Calculated properties

Calculations on a nanosheet of PtSSe (P3̄m1, no. 164) (4-layer-thick film) with rev-vdW-DF2 yield an EA of 5.47 eV.
Calculations on the (100) surface of CdIn2GeAs4 (I-42m) (9.0 Å film) with DFT (PBEsol) yield an EA of 4.48 eV.
Calculations on the (110) surface of Ga2SiSe (I-42d) (4.0 Å film) with DFT-LDA yield an EA of 4.18 eV.
Calculations on a thin film exposing the (010) face of O₅Sr₂Zn₃ (thickness t ≈ 8 Å (ordered-cell indices), Cd substitution at the outermost Zn sites) with hybrid DFT (HSE06) yield an EA of 2.45 eV.
With hybrid DFT (HSE06), we obtain for the (001) surface of Gd2S3 (Pnma) (15.1 Å film) an EA of 3.32 eV.
With rVV10, we obtain for a sheet of Pt2Se3Te (C2/m) (1 layer) an EA of 4.51 eV.
Calculations on the (11-20) surface of Cd2Hg3S2Te3 (R3m) (4.4 Å film) with HISS yield an EA of 3.46 eV.
Calculations on the AuO₃Ra₂ (010) surface (Immm, no. 71) (8.9 Å thick) with DFT (PBEsol) yield an EA of 1.66 eV.